Calculated properties

Formula  Symmetry  Case  Method  Remark  Result  observed
halite (table salt)  -  (001) facet, film thickness 5.6 Å  DFT-r2SCAN  -  ionization energy 7.19 eV  NaCl (Fm-3m): ionisation energy 8.54 eV (photoelectric threshold)
palladium monosilicide (PdSi)  P4/nmm  (001) facet, film thickness 5.0 Å  DFT-PBE  doubtful  DOS near E_F (about ±0.2 eV) 0.280 states/eV per atom  -
niobium monophosphide (NbP)  I4_1md  (110) facet, film thickness 4.7 Å  DFT-PBE  doubtful: it includes the strain energy of another functional's geometry  surface formation energy 1.97 J m⁻²  -
YScN2  P4/mmm  -  DFT-PBE  -  formation energy per atom -1.74 eV/atom  -
InAlScYN4  Pmm2  -  DFT-PBEsol  -  mean atomic volume 11.6 Å³ per atom  -
indium(III) arsenide (InAs)  Pa-3  (001) facet, film thickness 7.4 Å  DFT-r2SCAN  doubtful: the cells may differ in a second way, such as a distortion that only some of them made, so their differences needn't come from the stated change  EA 3.95 eV  InAs (zincblende, F-43m): electron affinity 4.9 eV (298 K)
rock-salt KCl  Fm-3m  (001) surface, 12.4 Å film  DFT-PBEsol  -  avg. NN distance r_NN 3.101 angstrom; slab thickness between the outermost nuclei 9.375 angstrom; minimum distance between any two atoms 3.091 angstrom  -
B3P2Sb  P3m1  -  DFT-PBE  -  cell length a 3.394 angstrom; lattice constant c 8.352 angstrom; ρ 4.307 g cm⁻³; avg. NN distance r_NN 2.001 angstrom; minimum distance between any two atoms 1.925 angstrom  -
(100) Ga3PAs2 surface  Imm2  film thickness 3.9 Å  DFT-PBEsol  -  ionization energy 5.33 eV  -
Ga5As2Sb3  R3m  -  DFT-PBEsol  -  mean atomic volume 26.3 Å³ per atom  -
lanthanum monosilicide (LaSi)  Cmcm  (100) facet, film thickness 6.9 Å  DFT-PBE  -  surface formation energy 1.23 J m⁻²  -
HgSnSeTe  Pm  In_Hg (next to 1 Se and 5 Te), biaxial ε_∥ = -1.6% on (100) ≡ {100}_tet, doping level 1/8  PET-OMat-S (machine-learned potential)  doubtful: it includes the strain energy of another functional's geometry  ΔE_sub -0.71 eV  -
AuYS2 (gold yttrium sulfide)  P3m1  -  DFT-PBE  doubtful: the gap is so narrow that the bands may be crossed or inverted  theoretical lowest direct band-gap energy E_dir 0.015 eV  -
PdNiGe2 (palladium nickel germanide)  P2_1/m  -  DFT-PBE  -  DOS near E_F (about ±0.2 eV) 0.316 states/eV per atom  -
CrAgSeTe  Cm  -  DFT-PBEsol  -  maximum site-projected spin moment 2.740 Bohr magnetons  -
MoCoS2Se2  Cm  two-dimensional (2D) nanosheet, layer number N = 1  r2SCAN+rVV10  -  DOS near E_F (about ±0.2 eV) 0.366 states/eV per atom; spin polarisation near the Fermi level 99.18 %; maximum site-projected spin moment 1.140 Bohr magnetons  -